Computed values

B3LYP predicts that AlScLa₂O₆ (P4/mmm) (under an applied pressure of 8 GPa) has a calculated smallest direct gap of 4.865 eV.

r2SCAN+D3(BJ) predicts that Mo₄Se₇Te (Cm) (-1% [001] uniaxial strain) has a calculated smallest direct gap of 1.246 eV.

PBE gives scandium aluminate (ScAlO₃) (C2/m) (-3% [010] uniaxial strain) a calculated smallest direct gap of 3.864 eV.

GLLB-SC gives WMo₃S₈ (Pmm2) (under biaxial strain of +1.6% in the (010) plane) a calculated smallest direct gap of 1.675 eV.